With LDA, we obtain for a Ge3C(11-20) slab (P-6m2, hexagonal) (5.4 Å film) (remark: doubtful: it includes the strain energy of another functional's geometry) a surface energy of 0.5 J/m2.
Calculations on a zincblende SiGe(110) slab (7.9 Å film, hydrogen-capped) with WC yield a surface energy relative to the bulk and H2 molecules of 0.277 J/m².
With r²SCAN+D3(BJ), we obtain for ZrPtS2Se2 (Pm, monoclinic) a mean spacing of the layers of 5.865 Å.
With r2SCAN, we obtain for HfPtSe3Te (Pm, monoclinic) a density of states within about 0.2 eV of the Fermi level of 0.104 states/eV per atom.
Calculations on neutral Cu on the Co site (CuCo) in CoCuAl2 (P4/mmm, tetragonal) (32-atom cell, from the pure elements) with LDA (remark: doubtful: it includes the strain energy of another functional's geometry) yield a defect formation energy of 0.7 eV.
With r2SCAN, we obtain for a NaCl-type BaS(001) slab (16.1 Å film) an electron affinity of 2.0 eV. In experiments on BaS (cubic, Fm-3m), the electron affinity is 0.84 eV (800 K).
With LDA, we obtain for S substituting for N (SN) in a sheet of BN (1 in 16) a net spin moment of the cell of 1 μB and a largest spin moment on one atom of 0.048 μB.
With PBE, we obtain for a neutral vacant P site (VP) in marcasite-type FeP2 (24-atom cell) a net spin moment of the cell of 0.985 μB and a largest spin moment on one atom of 0.233 μB.